Compound, Symmetry, Theory, Result
Hf1 O8 Zr3, "I4̄2m, No. 121", r²SCAN, electron-phonon contribution to the band gap temperature coefficient at 300 K (fixed lattice) -0.58 meV/K; electron-phonon zero-point renormalization of the band gap (fixed lattice) -520 meV; electron-phonon renormalization of the band gap at 300 K (fixed lattice) -611 meV
Al4CO4, Cmc21, r²SCAN, implicit (volume expansion) part of the temperature derivative of the energy gap at 300 K 0.00 meV/K; band gap shift due to zero-point lattice expansion -27 meV; band gap shift at 300 K due to zero-point and thermal lattice expansion -24 meV